Calculated properties

Formula  Space group  System  Theory  Result
hexagonal Pt2Zn4GaSi  P-6  -  r²SCAN  density of states within about 0.4 eV of the Fermi level 0.145 states/eV per atom; energy relative to the P-6m2 order -17.44 meV/atom
Ti2V4MoWGe4  Cm  -  r²SCAN  density of states within about 0.4 eV of the Fermi level 0.637 states/eV per atom
In2SnGeGa2Te6  Amm2  -  LDA  density of states within about 0.4 eV of the Fermi level 0.427 states/eV per atom
Pd3PtCu4  P4/mmm  P4/mmm order with 50% unlike pairs  HSE06  density of states within about 0.4 eV of the Fermi level 0.584 states/eV per atom